Computed values

With DFT-PBEsol, we obtain for a tetragonal Sn4Au(110) slab (space group I41/a) (8.8-Å-thick slab) a surface energy σ of 0.48 J/m2.

Calculations on a monoclinic Zn2Ba3Ge4(001) slab (space group C2/m) (8.9-Å-thick slab) with DFT (r2SCAN) yield a surface energy σ of 0.72 J/m2.

With DFT-PBEsol, we obtain for a tetragonal CoPrGe3(100) slab (space group I4mm) (6.4-Å-thick slab) a surface energy σ of 1.22 J/m2.

Calculations on a monoclinic AlZn2Ba2(010) slab (space group C2/m) (9.9-Å-thick slab) with MACE-MPA-0 (machine-learned potential) yield a surface energy σ of 0.45 J/m2.